Within hybrid DFT (HSE06), VPt$_{2}$S$_{3}$Se$_{3}$ [P3m1] is found to have a net moment of 0.1 μB/atom. MnPtF$_{6}$ [R-3] (+2% uniaxial strain parallel to [11-20]) was studied in HISS, where its net moment equals 0.0 μB/atom.